Calculated properties

InB₂P₃ [P6₃/m] was studied in r2SCAN+rVV10, where its near-Fermi-level density of states (DOS, window half-width ≈ 0.4 eV) equals 0.148 states/eV per atom.
Within MN15-L, Sn₆Se₅ [C2/m] is found to have a near-Fermi-level density of states (DOS, window half-width ≈ 0.4 eV) of 0.335 states/eV per atom.
Within r2SCAN+SOC, BaSrZrTaO6 [P4/nmm] is found to have a near-Fermi-level density of states (DOS, window half-width ≈ 0.4 eV) of 0.198 states/eV per atom.
Within DFT (LDA), Ti3C2Si [P63/mmc] is found to have a near-Fermi-level density of states (DOS, window half-width ≈ 0.4 eV) of 0.312 states/eV per atom.
Within DFT-PBEsol, TaS2 [Pa-3] is found to have a near-Fermi-level density of states (DOS, window half-width ≈ 0.4 eV) of 0.869 states/eV per atom.
Within DFT (LDA), Pt₁₀PbSi [Pmmm] is found to have a near-Fermi-level density of states (DOS, window half-width ≈ 0.4 eV) of 0.800 states/eV per atom.
Within DFT-PBEsol, NbPt₄S₆Se₄ [P3m1] (+2.4% [112̄0] uniaxial strain, lateral dimensions fixed) is found to have a near-Fermi-level density of states (DOS, window half-width ≈ 0.4 eV) of 0.238 states/eV per atom.
Within r2SCAN+D3(BJ)-ATM, Ag5PdAl9 [R3] is found to have a near-Fermi-level density of states (DOS, window half-width ≈ 0.4 eV) of 0.248 states/eV per atom.
Mn₃IrRhSe₈ [Cm] (under 4 GPa) was studied in DFT-HSE06 (remark: not the ground state), where its near-Fermi-level density of states (DOS, window half-width ≈ 0.4 eV) equals 0.215 states/eV per atom, its spin polarisation in the vicinity of the Fermi level equals 86.41 % and its highest spin moment of any atom equals 4.162 μB.
Ce2PdIn8 [P4/mmm] (at 4 GPa) was studied in vdW-DF2, where its near-Fermi-level density of states (DOS, window half-width ≈ 0.4 eV) equals 1.265 states/eV per atom, its spin polarisation in the vicinity of the Fermi level equals 38.59 % and its highest spin moment of any atom equals 0.605 μB.
Ge₃Bi₂Se₆ [R3m] (under 1 GPa) was studied in rev-vdW-DF2, where its near-Fermi-level density of states (DOS, window half-width ≈ 0.4 eV) equals 0.215 states/eV per atom.
Au3AgIn3Sb2 [C222] was studied in DFT-HSE06, where its near-Fermi-level density of states (DOS, window half-width ≈ 0.4 eV) equals 0.294 states/eV per atom.